Computed values

crystal & symmetry & system & functional & remark & result \\
\hline
NbRh8 & I4/mmm & - & MACE-MPA-0 (machine-learned potential) & - & average volume per atom 15 Å^3/atom \\
Y$_3$Ru$_2$Ge$_4$ & C2/m & - & PET-MAD-S 1.6 (machine-learned potential) & - & minimum optical phonon frequency ω$_{min}$ at the Γ point (imaginary modes negative) 86.02 cm⁻¹ \\
Mg$_3$Zn$_3$S$_2$Te$_4$ & P1 & bismuth-for-magnesium substitution (next to 2 S and 2 Te), 1 out of 9 & r2SCAN meta-GGA & - & energy of substitution 3.4 eV \\
ordered Cd$_{0.625}$Zn$_{0.375}$S & P3m1 & indium-for-cadmium substitution (site 2 of 5), 1 out of 15 & MS-PBEl & doubtful: it includes the strain energy of another functional's geometry & energy of substitution 1.1 eV \\
Mg$_{25}$Sn$_2$Te$_{27}$ & Imm2 & middle pair & MS0 & doubtful: it includes the strain energy of another functional's geometry & pair interaction energy (negative = attractive) -0.051 eV \\
Ir$_5$Rh & Amm2 & (110) face, 4.6 Å thick film & GAM & doubtful & density of states within about 0.2 eV of the Fermi energy 1.679 states/eV per atom \\
PbMn$_2$O$_6$ & P$\bar{3}$1m & - & r2SCAN meta-GGA & not the ground state & G$_{Hill}$ 89.96 GPa; Young's modulus E in the Hill approximation 232.4 GPa; second-order elastic constant C$_{11}$ 342.6 GPa; second-order elastic constant C$_{12}$ 133.6 GPa; second-order elastic constant C$_{13}$ 125.3 GPa; second-order elastic constant C$_{33}$ 245.7 GPa \\
Ca2CdO3 & P-3m1 & (10-10) surface, 11.7 Å film & rSCAN & - & E$_{vac}$ − E$_{VBM}$ 3.6 eV \\
CaPd$_2$InGa & P4/nmm & (100) face, 6.5 Å thick film & HSEsol & - & WF 3.9 eV \\
CdI2-type hafnium ditelluride & - & - & DFT-LDA & - & density of states within about 0.4 eV of the Fermi energy 0.294 states/eV per atom \\
CaNiGa$_2$ & Cmcm & (001) face, 17.2 Å thick film & DFT (PBEsol) & - & specific surface energy 1.3 J/m² \\
Ca2PtAu & Amm2 & Cu substituting for Pt, 1 in 6 & SevenNet-0 (machine-learned potential) & - & energy of substitution 1.3 eV \\
Hf$_5$Ga & Cmmm & lithium-for-gallium substitution, 1 out of 6 & HSE06 hybrid DFT & - & density of states within about 0.4 eV of the Fermi energy 0.782 states/eV per atom \\
Cs2NaVO4 & P21/m & (010) surface, 12.3 Å film & r2SCAN+D3(BJ) & - & EA 1.2 eV \\
ZrTi$_2$Pt$_3$Si$_3$ & P3m1 & - & SevenNet-0 (machine-learned potential) & without LO-TO splitting & ω$_{max}$(Γ) 292 cm⁻¹ \\
Li2SnO3 & Cmc21 & (100) surface, 10.1 Å film & r2SCAN+rVV10 & - & E$_{vac}$ − E$_{VBM}$ 6.5 eV \\